## cubic Ba₂RuZnO₆ (Fm3̄m), under uniaxial strain of -1% in the [111] direction
GGA-PBEsol results
remark: not the ground state
magnetic moment per atom: 0.20 μB per atom

## rhombohedral Be₃Cd₂Zn₂S₇ (R3m)
HSE06 hybrid DFT results
calculated E_g^dir: 2.838 eV